Crystal; Symmetry; Method; Result
monoclinic Ag₃BiCs₆Ta₂Te₁₂; C2/c; r2SCAN+rVV10; "density 5.56 g/cm³; energy above competing phases 54 meV/atom; cohesive energy 3.35 eV/atom"
orthorhombic SnZr(111); Cmcm; DFT (r2SCAN); surface energy 0.88 J/m²